Calculated properties

InAlPSb [P21/m] (-1% biaxial strain in the (001) plane) was studied in DFT (r2SCAN), where its density of states within about 0.2 eV of the Fermi energy equals 0.280 states/eV per atom, its E_strain equals 1.550 meV atom⁻¹ and its mean in-plane normal stress in the tension-positive convention equals -1.093 GPa.

Within r2SCAN-L, HfMnCoPt [Pmmm] (-0.5% biaxial strain in the (001) plane) is found to have a density of states within about 0.2 eV of the Fermi energy of 0.473 states/eV per atom, a ⟨vF⟩ of 4.013 10⁵ m/s, a DOS spin polarization near EF of -77.14 % and a highest spin moment of any atom of 3.281 μ_B.

tetragonal Ba2Ag3Se2P2 [I4/mmm] was studied in DFT (PBEsol), where its density of states within about 0.2 eV of the Fermi energy equals 0.233 states/eV per atom.

Within DFT (PBEsol), orthorhombic La4PSbAs2 [Cmmm] (ε_biax = -0.75% in the (001) plane) is found to have a density of states within about 0.2 eV of the Fermi energy of 0.132 states/eV per atom, an E_strain of 1.387 meV atom⁻¹ and a mean in-plane normal stress in the tension-positive convention of -0.997 GPa.